First-principles data

Within RPBE//rev-vdW-DF2, adsorbed CH<sub>3</sub>CHCH<sub>2</sub>N(CH<sub>3</sub>)CH<sub>3</sub> on Al-terminated θ-CuAl<sub>2</sub>(001) (remark: the same calculation in rev-vdW-DF2 missed its lab check) is found to have an E<sub>f</sub> [CH<sub>4</sub>(g)/NH<sub>3</sub>(g)/H<sub>2</sub>(g) reference] of 4.87 eV.
Within r2SCAN+rVV10 on rev-vdW-DF2 geometries, an ordered monolayer of the amine C12H27N (R-NH2 → RNH2*, R = dodecyl) on bare Ru(0001) (5.29 molecules per nm², 1 per cell) (remark: not checked against measurements) is found to have a per-molecule reaction energy ΔE<sub>r</sub> (from the uncoated surface and gaseous reactant, ΔE<sub>r</sub> < 0 favorable) of -1.98 eV and a bare-surface work function Φ<sub>0</sub> of 5.16 eV.
Within scalar-relativistic r2SCAN, an isolated pair of neutral Sb and Au atoms (lowest electronic state found, spin-unrestricted) is found to have a spin-squared expectation value ⟨S²⟩ at 0.9 Å of 0.00, a spin-squared expectation value ⟨S²⟩ at 1 Å of 0.00, a spin-squared expectation value ⟨S²⟩ at 1.1 Å of 0.00, a spin-squared expectation value ⟨S²⟩ at 1.2 Å of 2.01, a spin-squared expectation value ⟨S²⟩ at 1.3 Å of 2.01 and a spin-squared expectation value ⟨S²⟩ at 1.4 Å of 2.01.
HfCp(NMe2)3 adsorbed on bare AlN(10-10) (coverage 0.59 per nm², reacted: split into HfC9H17N2 (on Al and N) and C2H6N (on Al), 1 Hf-N bond opened) was studied in ωB97M-V//r2SCAN+rVV10 (remark: not checked against measurements; other products may be lower), where its adsorption energy of the reacted state relative to the gas-phase molecule (negative if exothermic) equals -5.45 eV.
Within LDA, monoclinic (P21/c) Hf0.5Zr0.5O2 with Y on 12.5% of the cation sites and Ta on 12.5% of the cation sites (stress-free, one quasi-random Hf12Zr12Y4Ta4O64 cell) (remark: not checked against measurements) is found to have an energy relative to the polar orthorhombic Pca2_1 phase of -28.2 meV per formula unit.
the gas-phase reaction Al(N(CH3)2)F2 → Al(CH3N)F2 + CH3 was studied in r2SCAN-D4//PBE0-D3(BJ) (remark: not checked against measurements), where its enthalpy change for the reaction at 298 K equals 337.1 kJ/mol.
Within r2SCAN+rVV10, the etch reaction SnF4(s) + pyridine(g) → SnF4(py)(g) (py = pyridine) of bulk SnF4 (I4/mmm) is found to have an energy change of the overall reaction per etched atom of 0.68 eV.
oxygen vacancy in low-density amorphous InGaZnO<sub>4</sub> (5.53 g/cm³) (model 2 (168 atoms/cell)) was studied in HSE06 (relaxed in HSE06) + transition-state theory with r2SCAN prefactors (remark: a learned potential made the glass; not checked against measurements), where its E<sub>a</sub> of defect diffusion in charge state +2, 100–400 °C equals 1.54 eV and its log₁₀(D₀ / cm² s⁻¹) for charge state +2, 100–400 °C equals -2.6.
the aqueous equilibrium [Ca(H2O)9]²⁺ + C2H4O7P2⁴⁻ ⇌ [Ca(C2H4O7P2)(H2O)4]²⁻ + 5 H2O (ligand, in any protonation state: 1-hydroxyethane-1,1-diphosphonate) was studied in ωB97M-V/C-PCM//B3LYP-D4 with no outer waters (remark: the same calculation in ωB97M-V/SMD missed its lab check), where its common logarithm of the equilibrium binding constant at 25 °C equals 34.1.
the gas-phase oxidative-addition pathway from Ru(CH<sub>2</sub>CHCHCH<sub>2</sub>)(CO)<sub>2</sub> + H<sub>2</sub> to RuH<sub>2</sub>(CH<sub>2</sub>CHCHCH<sub>2</sub>)(CO)<sub>2</sub> was studied in PBE0-D3(BJ) on a saddle from the learned potential OrbMol-v2 (remark: not checked against measurements; DFT didn't confirm this saddle), where its electronic energy of the transition state for step 2 of 2 on the singlet pathway relative to the separated reactants equals -62.8 kJ/mol.
Within r2SCAN+rVV10, a C atom (bonded to O and Mo; one of 4 alike) of intact adsorbed Mo(CO)6 on bare NiAl(110) (coverage 1.08 per nm²) (remark: at best metastable, as a reacted form is lower) is found to have a carbon–oxygen bond length of 1.14 Å, a carbon–molybdenum bond length of 2.07 Å and a vertical distance above the highest heavy atom of the adsorbate-free surface of 2.8 Å.
A surface N atom (bonded to 2 Si; accepting an H bond from N; 1.8 Å below the adsorbate-free surface's top heavy atom) beside intact adsorbed BuNH2 on amorphous Si3N4 with 4.3 NH2 and 4.3 NH per nm² (coverage 0.86 per nm²) was studied in r2SCAN on r2SCAN+rVV10 geometries (remark: one small patch, and a learned potential made the glass; the surface is metastable, as it has a lower form; a bond of the surface opens), where its Bader effective charge of nitrogen in the ground state equals -2.21 e and its final-state Bader charge of N, including the core-hole charge equals -1.64 e.
the sublimation Al2(NEt2)2H4(s) → Al2(NEt2)2H4(g) (molecular crystal in the P21/c structure, primitive cell of 2 formula units) was studied in PBE0-D4//rev-vdW-DF2 (remark: the same calculation in rev-vdW-DF2 missed its lab check on differences between like compounds), where its energy of sublimation in the static-lattice approximation equals 84.1 kJ/mol, its molar enthalpy of sublimation at T = 298 K equals 80.2 kJ/mol and its D4 term of the sublimation energy excluding zero-point and thermal effects equals 82.9 kJ/mol.
Within r2SCAN+rVV10//rev-vdW-DF2, CH<sub>2</sub>CH* dissociation to C<sub>2</sub>H<sub>2</sub>* + H* on Si-terminated PtSi(011) (cell axes ordered b < a < c) (remark: not checked against measurements) is found to have a ΔE of reaction with adsorbates at infinite separation of -0.20 eV.
Within transition-state theory on r2SCAN+rVV10 (no better than guessing on published processes), the initial uptake of MoCl5 after the inhibitor pivalic acid (100 Pa; a full layer wherever it stays) on bare Mo(110) versus amorphous SiO2 with 4.1 OH per nm² (precursor at 10 Pa) (remark: this method missed its lab check on sticking probabilities; first steps on ideal surfaces, not a film's selectivity; one patch of a glass that a learned potential made; the limits are for a further step that takes 1 s or no time; the slab has a lower form; this approach missed its lab check on selectivity) is found to have a lower limit of log10 of the uptake-rate ratio Mo(110)/SiO<sub>2</sub> at 250 °C of 6.6 and an upper limit of the common logarithm of the uptake rate on Mo(110) divided by that on SiO<sub>2</sub>, 250 °C of 14.2.
an extra Cu atom in low-density amorphous SiO<sub>2</sub> (charge -1, Fermi level at the gap centre, ⟨lowest-energy site⟩ averaged over the simulation cells) was studied in HSE06 on r2SCAN geometries (remark: not checked against measurements; the glass is a bond-switching model), where its solution energy referenced to the isolated Cu atom equals 1.59 eV.
The removal of one surface atom as AlF3(g) on OH-bearing a-Al<sub>2</sub>O<sub>3</sub> + 3.6 HF(ads)/nm² in a rearranged geometry (periodic surface cell, 1.11 nm² in area) was studied in rev-vdW-DF2//r2SCAN+rVV10 (remark: not checked against measurements; a rebuilt layer, which a real surface needn't reach; an upper bound; one patch of a glass that a learned potential made), where its lowest-energy removal cost among the sites examined, any ligands taken off the surface equals 5.20 eV.
the aqueous cleavage of the As-O bond of As(OH)2-OAs(OH)2 (a cluster model of the native oxide of a III-V compound of As) by acid hydrolysis with H3O⁺ (3 extra explicit H2O, [etchant] = 1 M, associative pathway) was studied in r2SCAN-D4/SMD//B3LYP-D4 (remark: this method missed its lab check; probably too high, as the hydronium must stay beside the bond), where its Gibbs free energy of the reactant complex relative to the separated reactants at 25 °C equals 1.8 kJ/mol, its relative Gibbs energy of the intermediate adduct (25 °C, separated reactants taken as zero) equals 54.1 kJ/mol and its G(product complex) − G(separated reactants) at 25 °C equals 12.8 kJ/mol.
Within RPBE on r2SCAN geometries, one impact of a neutral 25 eV Ar atom on clean Cu(111) surface (incident along the normal, on a line that passes 1.39 Å from Cu at the top and 1.43 Å from Cu at the top, slab at 0 K, at the moment of the greatest force on the projectile) (remark: not checked against measurements; one trajectory, not a mean) is found to have an E<sub>pot</sub> − E<sub>pot</sub>(slab at rest, projectile at ∞) of 14.57 eV.
Within PBEsol on r2SCAN geometries, Ta_Rh at the unstable stacking fault along the 1/6[11-2] slip path on (111) in elemental rhodium (Fm-3m) (remark: not checked against measurements) is found to have a segregation energy at the site closest to the fault plane (negative = bound) of -0.013 eV and a minimum segregation energy among sites near the fault, negative if attractive of -0.146 eV.
free-standing monolayer 1H-MoS<sub>2</sub> with one Re_Mo substitutional defect and one adsorbed Cr atom was studied in rev-vdW-DF2 on r2SCAN+rVV10 geometries (remark: the same calculation in r2SCAN+rVV10 missed its lab check; the top is a crossing of two electronic states), where its relative energy of the permeation transition state (reference: isolated atom) equals -0.44 eV and its energy of the penetration transition state referenced to the adatom on the pristine sheet equals 0.95 eV.
Within r2SCAN-D4//PBE0-D3(BJ), the gas-phase reaction IrCl(CO)2 + NH3 → Ir(NH2)(CO)2 + HCl (remark: not checked against measurements) is found to have a ΔH(298 K) of reaction of 52.3 kJ/mol.
Within RPBE ΔSCF on r2SCAN+rVV10 geometries, a surface Ir atom (bonded to O and 9 Ir, and to S of the adsorbate; 1.1 Å below the adsorbate-free surface's top heavy atom; one of 2 alike) beside adsorbed atomic S on O-covered Ir(111) (0.25 ML, fcc sites, 2×2) (surface coverage 0.98 nm⁻²) is found to have an Ir 4f7/2 binding energy (referenced to the Fermi level, calibrated to one measured line) of 60.97 eV and an Ir 4f7/2 relative binding energy (substrate line set to zero) of 0.16 eV.
the reaction AlH(CH3)2Cl* → AlH(CH3)Cl* + CH3* on Al-terminated RuAl(100) was studied in optB88-vdW//rev-vdW-DF2 (remark: this method puts whole depositions too far uphill), where its ΔE of reaction with adsorbates at infinite separation equals -0.12 eV.
Within r2SCAN-D4//ωB97X-D3(BJ), the gas-phase dissociative electron attachment e⁻ + HfCl4(NMe3) → HfCl3(NMe3)⁻ + Cl (remark: not checked against measurements) is found to have a thermodynamic energy threshold E<sub>thr</sub> at 0 K of 4.62 eV.
Within r2SCAN, Mo at the Rh/β-Si<sub>3</sub>N<sub>4</sub> coincidence phase boundary, (111) plane of Rh against (0001) plane of β-Si<sub>3</sub>N<sub>4</sub> (Γ = 1/1.56 atoms/nm², 25:3 interface supercell, twisted by 30°, Si<sub>3</sub>N<sub>4</sub> lattice strained 2% and 2%) (remark: not checked against measurements; an idealized interface, with no sites tried inside the Si3N4; the host has moments that may be an artifact) is found to have a free-surface segregation energy in rhodium, solute on the Rh fracture surface, referenced to a bulk substitutional site (negative if bound) of -0.40 eV.
Within r2SCAN-D4//ωB97X-D3(BJ), gaseous VMe2 (name: dimethylvanadium) (remark: not checked against measurements) is found to have a vertical ionization energy of 7.41 eV, an adiabatic ionization potential with rearrangement of the cation of 6.69 eV, a vertical first electron affinity of 0.55 eV, an AEA of 0.69 eV and an anion VDE of 0.80 eV.
Within r2SCAN+rVV10, V,N-codoped polar orthorhombic HfO<sub>2</sub> (Pca2₁) with V on 3.12% of cation sites and N on 1.56% of anion sites (fully relaxed at zero stress, one Hf<sub>31</sub>VO<sub>63</sub>N special quasirandom structure, uniform switching path that exchanges the polar and spacer layers) is found to have a mean anion shift relative to the cation sublattice of 0.546 Å and an effective charge of an anion over its travel of -1.94 e.
Within r2SCAN+rVV10, w-GaN:In with In at 33.3% of cation sites ((0001)-oriented film at -1% biaxial strain, single Ga<sub>32</sub>In<sub>16</sub>N<sub>48</sub> special quasirandom structure) (remark: this method missed its lab check) is found to have an ε<sub>xx</sub>^∞ (x ⊥ c) of 6.05 and a high-frequency relative permittivity ε<sub>∞</sub> along c of 6.33.
the reaction CH2CHCC* → CHCHCC* + H* on Al/Co-terminated CoAl(110) was studied in harmonic transition-state theory on optB88-vdW//rev-vdW-DF2 (remark: the same calculation in rev-vdW-DF2 missed its lab check on barriers), where its log₁₀ of the forward rate constant k<sub>f</sub> (s⁻¹) at 200 °C equals 11.7, its log₁₀ of the forward rate constant k<sub>f</sub> (s⁻¹) at 300 °C equals 12.0, its log₁₀ of the forward rate constant k<sub>f</sub> (s⁻¹) at 400 °C equals 12.2 and its log₁₀(k_−1/s⁻¹), reverse step, per site with θ = 1 for each reacting adsorbate, T = 300 °C equals 7.3.
Within r2SCAN, a Zn atom (bonded to 4 O; 3.21 Å from the defect) at an O vacancy holding two H (charge +2; as one H on metal and a hydroxyl; the missing O was bonded to 1 In and 3 Zn; nearest metals Zn at 1.9 Å, Zn at 2.0 Å, Zn at 2.4 Å, In at 2.6 Å and Ga at 3.1 Å) in a-In–Ga–Zn–O with cation ratio In:Ga:Zn = 1:1:4 (remark: such values missed their lab check; a learned potential made the glass; the sign means little, as η is near 1) is found to have a ⁶⁷Zn quadrupole coupling C_Q (eQV_zz/h) of -21.5 MHz and an electric field gradient asymmetry parameter of 0.96.
one added water molecule (whole or as two hydroxyls) in amorphous In-Zn oxide (In:Zn = 5:1) (at a site beside a void where it rests at charge 0 as two hydroxyls, with O bonded to In at 2.17 Å, In at 2.30 Å, In at 2.34 Å, and O bonded to In at 2.17 Å, In at 2.32 Å, In at 2.58 Å, Fermi level at the conduction band minimum, against water vapour) was studied in r2SCAN (remark: a learned potential made the glass; not checked against measurements, and a related check on crystals missed; without dispersion; one site in one model), where its charged-state formation energy (q = 0) equals -1.12 eV.